Simulation summary

* HfO2(-111) (monoclinic, hydroxylated, 2.3 terminal OH nm⁻² + 2.3 bridging OH nm⁻²), surface Hf atom (bonded to 6 O, and to F of the adsorbate; 1.9 Å below the adsorbate-free surface's top heavy atom) beside intact adsorbed SF6, at a coverage of 0.76/nm²: r2SCAN ΔSCF on r2SCAN+rVV10 geometries (remark: its lab check passed, but had no case like this; less sure for a transition metal in a compound) Hf 4f7/2 chemical shift referenced to the substrate's own Hf 4f7/2 line -0.09 eV, initial-state Hf 4f7/2 chemical shift referenced to the substrate signal -0.19 eV, Hf 4f7/2 core-level shift from the substrate line (final-state part only) 0.10 eV